DFT results

DFT (PBEsol) gives a neutral O vacancy (5-fold site) in Ba2LaCu3O6 (space group P4/mmm) (24-atom cell) (remark: doubtful) a mean density of states in a window of roughly ±0.4 eV centred on E_F of 0.245 states/eV per atom.
DFT (PBE) gives CoNi₂Si₆ (space group Immm) a mean density of states in a window of roughly ±0.4 eV centred on E_F of 0.172 states/eV per atom.
r2SCAN meta-GGA predicts that Cu_Co in fluorite-type CoSi₂ (1 in 8) has a mean density of states in a window of roughly ±0.4 eV centred on E_F of 0.258 states/eV per atom.
AM05 gives bcc Ta a mean density of states in a window of roughly ±0.4 eV centred on E_F of 1.272 states/eV per atom.
r2SCAN meta-GGA predicts that Zn_Au (8-fold site) in Ni₃Au₃Sn₂ (space group R-3m) (16.7% Zn) has a mean density of states in a window of roughly ±0.4 eV centred on E_F of 0.440 states/eV per atom.
DFT (PBEsol) gives neutral V_C (site 1 of 2) in Ti₅Al₂C₃ MAX phase (40-atom cell) a mean density of states in a window of roughly ±0.4 eV centred on E_F of 0.413 states/eV per atom.
r2SCAN meta-GGA gives Ge_Sb in famatinite Cu₃SbS₄ (1 in 4) a mean density of states in a window of roughly ±0.4 eV centred on E_F of 0.308 states/eV per atom.
DFT (PBE) predicts that Se_S in Ni₂TlS₂ (space group I4/mmm) (1 in 10) has a mean density of states in a window of roughly ±0.4 eV centred on E_F of 0.924 states/eV per atom.
r2SCAN meta-GGA gives CaIrO3 (space group Cmcm) a mean density of states in a window of roughly ±0.4 eV centred on E_F of 0.531 states/eV per atom and a maximum site-projected spin moment of 0.000 Bohr magnetons.
SCAN predicts that Cl_Te in maslovite (PtBiTe) (1 in 8) has a mean density of states in a window of roughly ±0.4 eV centred on E_F of 0.415 states/eV per atom.
RPBE gives HfTaNbC3 (space group I4mm) a mean density of states in a window of roughly ±0.4 eV centred on E_F of 0.318 states/eV per atom.
DFT (PBEsol) predicts that Sc substituting for Ca in CaPtSi3 (space group I4mm) (1 in 5) has a mean density of states in a window of roughly ±0.4 eV centred on E_F of 0.296 states/eV per atom.